r2SCAN meta-GGA gives MnCu3LiSe4 in P-43m an imaginary part of the interband dielectric function at 3 eV of 3.6 and an imaginary part of the interband dielectric function at 5 eV of 3.6. r2SCAN meta-GGA gives Li8Sm7Ge10 in Cmmm a nearest-neighbour spacing d(Ge–Ge) of 2.48 Å, a NN Li–Ge separation of 2.55 Å, a nearest-neighbour spacing d(Li–Li) of 2.57 Å, a NN Sm–Ge separation of 3.07 Å and a NN Li–Sm separation of 3.10 Å. r²SCAN+rVV10 predicts that PuNa2Se3 in C2/m has an electron effective mass along [100] of 5.7 m_e and a b-axis electron effective mass of 17 m_e. r2SCAN meta-GGA predicts that Ba2SiO4 in Pnma has a single-crystal elastic constant C11 of 67.6 GPa, a single-crystal elastic constant C12 of 55.9 GPa, a single-crystal elastic constant C13 of 54.4 GPa, a single-crystal elastic constant C22 of 101 GPa, a single-crystal elastic constant C23 of 56.1 GPa and a single-crystal elastic constant C33 of 97.5 GPa. r2SCAN meta-GGA gives MnNbB in P-62m a (ρλ)_max (worst transport axis) of 35.3 ×10⁻¹⁶ Ω m². r²SCAN + SOC predicts that C6H4Br2S3 in P2_1/c has an electronic band gap at the r2SCAN+SOC level of 3.07 eV. r2SCAN meta-GGA gives the Mössbauer hyperfine parameters of 99Ru in In2RuSc in Cmcm a ruthenium isomer shift referenced to metallic ruthenium of -0.47 mm/s, a quadrupole coupling eQV_zz at the Ru site of -0.62 mm/s, an EFG Vzz (Ru) of -8.00 ×10²¹ V/m² and a (Vxx − Vyy)/Vzz at the Ru site of 0.19. r²SCAN+rVV10 gives BiY3Se2 in P-3m1 an average volume per atom of 26 Å³ per atom. r²SCAN + SOC gives CrRh3Ga2 in Cmmm a magnetocrystalline anisotropy coefficient of 0.36 MJ/m³ and a magnetic anisotropy energy (MAE) of 0.19 meV per magnetic atom. r²SCAN+rVV10 gives Ca2MnTe3 in Cmcm an occupation n_3d per Mn atom of 5.5, a band center ε_3d − E_VBM of occupied Mn states of -2.86 eV, an occupation n_5s per Te atom of 1.9, a band center ε_5s − E_VBM of occupied Te states of -10.36 eV, an occupation n_5p per Te atom of 5.2 and a band center ε_5p − E_VBM of occupied Te states of -1.87 eV. r2SCAN meta-GGA predicts that CaScIn2 in P4/mmm has an imaginary part of the interband dielectric function at 0.5 eV of 41, an imaginary part of the interband dielectric function at 0.75 eV of 35, an imaginary part of the interband dielectric function at 1 eV of 24, an imaginary part of the interband dielectric function at 1.25 eV of 18, an imaginary part of the interband dielectric function at 1.5 eV of 15 and an imaginary part of the interband dielectric function at 2 eV of 20. r2SCAN meta-GGA predicts that PaCoAl in P-62m has an abs. cross section per particle volume (small sphere in water, 400–700 nm) of 9.3 μm²/μm³ and an abs. cross section per particle volume (small sphere in water, 700–1350 nm) of 3.7 μm²/μm³.